Calculated properties

* SiHCl$_2$NH$_2$⋯NH$_2$(CH$_3$) dimer: B3LYP-D3(BJ) donor X–H bond elongation 1.62 pm
* CF$_3$OH⋯SH(CH$_3$) dimer: B3LYP-D3(BJ) donor X–H bond elongation 2.23 pm